{"formula": "MgBeSi2P4", "sg": "No. 82", "xc": "MS1", "effective mass of electrons [m_e]": 0.37}
{"formula": "rock-salt lithium chloride", "sg": "No. 225", "xc": "DFT-LDA", "effective mass of electrons [m_e]": 0.42}
{"formula": "Ba2SnO4 (dibarium stannate)", "sg": "No. 55", "xc": "r2SCAN+D3(BJ)", "effective mass of electrons [m_e]": 0.41}
{"formula": "MgCdZnTe3", "sg": "No. 44", "xc": "DFT (PBEsol)", "effective mass of electrons [m_e]": 0.10}